DFT results

A neutral vacancy on the titanium sublattice in fluorite-type TiH2 (48-atom cell) was studied in DFT (LDA), where its mean density of states in a window of roughly ±0.4 eV centred on E_F equals 0.437 states/eV per atom.

A free-standing 2D crystal of monoclinic Sn2SSe3 (No. 7) (1 layer) was studied in rev-vdW-DF2, where its reciprocal of the direction-averaged inverse hole effective mass equals 0.431 m_e.